Simulation summary

1. PbMg5Se4Te2 [P3m1]: rSCAN (remark: doubtful: it includes the strain energy of another functional's geometry) ΔE_f -1.14 eV per atom
2. Hg2ZnO3 [Cmc21]: SevenNet-l3i5 (machine-learned potential) ΔE_f -0.60 eV per atom
3. Ga4BN4Sb [R3m]: MACE-MPA-0 (machine-learned potential) ΔE_f -0.17 eV per atom
4. Pt12AlSi3 [P4/mmm]: LDA ΔE_f -0.47 eV per atom
5. Pt2RuNiSi4 [Pm]: BLYP ΔE_f -0.44 eV per atom
6. NaH2I [P21/m]: PET-MAD-S 1.6+D3(BJ) (machine-learned potential) (remark: doubtful) ΔE_f -0.79 eV per atom
7. Cr3Ru5B2 [P4/mbm]: PBE ΔE_f -0.06 eV per atom
8. TlCu2InCl6 [R-3]: N12 (remark: doubtful: it includes the strain energy of another functional's geometry) ΔE_f -0.80 eV per atom
9. Rh2Ga2Sn [P-3m1]: HSE06 ΔE_f -0.63 eV per atom
10. Ca4Mn4P4CN3 [I4mm]: SevenNet-l3i5 (machine-learned potential) ΔE_f -0.72 eV per atom
11. BaNi2Si [Pmmn]: TM (remark: doubtful: it includes the strain energy of another functional's geometry) ΔE_f -0.44 eV per atom
12. Ti2MoGe6 [C222]: HSE06 ΔE_f -0.35 eV per atom
13. Zr2Sn [Pnma]: r2SCAN ΔE_f -0.54 eV per atom
14. BiO2 (bismuth dioxide) [P4_2/mnm], started as rutile: RPA@r²SCAN ΔE_f -0.96 eV per atom
15. GaPd6Te [P4/mmm]: r²SCAN+SOC ΔE_f -0.33 eV per atom
16. Pb2Hg2ZnSe5 [I-4m2]: PET-MAD-S 1.6 (machine-learned potential) ΔE_f -0.40 eV per atom
17. Zr2MoC2 [P-6m2]: PBEsol ΔE_f -0.53 eV per atom
18. CuSnAs [R-3m]: TM (remark: doubtful: it includes the strain energy of another functional's geometry) ΔE_f 0.05 eV per atom
19. ZrSe2 [R-3m]: PET-OMAD-S (machine-learned potential) (remark: doubtful: it includes the strain energy of another functional's geometry) ΔE_f -1.33 eV per atom
20. Pt5Si2 [C2/c]: optPBE-vdW ΔE_f -0.46 eV per atom
21. LaPtPO [P4/nmm]: mBEEF (remark: doubtful: it includes the strain energy of another functional's geometry) ΔE_f -2.10 eV per atom
22. LiAu5 [P2/m]: r2SCAN (remark: doubtful: it includes the strain energy of another functional's geometry) ΔE_f -0.24 eV per atom
23. Cr2AuSe4 [Fd-3m]: PET-OMat-S (machine-learned potential) ΔE_f -0.40 eV per atom
24. InSn [P-6m2]: MS2 (remark: doubtful: it includes the strain energy of another functional's geometry) ΔE_f 0.02 eV per atom
25. Pt2NiAl3 [R3m]: PBEsol ΔE_f -0.63 eV per atom
26. La4Tl2O [I4/mmm]: HSE06 ΔE_f -1.17 eV per atom
27. C2N2Se4 [P2_1/c]: N12 (remark: doubtful: it includes the strain energy of another functional's geometry) ΔE_f 0.42 eV per atom
28. Mg2AgGaTe3Se [Cm]: LDA (remark: doubtful: it includes the strain energy of another functional's geometry) ΔE_f -0.57 eV per atom
29. FeTe5 [Cmmm]: PBEsol ΔE_f 0.08 eV per atom
30. K2O [Pnma]: MACE-MPA-0 (machine-learned potential) ΔE_f -1.07 eV per atom; vs experiment: K2O (Fm-3m): formation enthalpy -361.5 kJ/mol (298 K)
31. CdPbPSb [I2_12_12_1]: HSE06 (remark: doubtful: it includes the strain energy of another functional's geometry) ΔE_f 0.07 eV per atom
32. Pb2Cd4SSe5 [P3m1]: PET-OMat-S (machine-learned potential) ΔE_f -0.54 eV per atom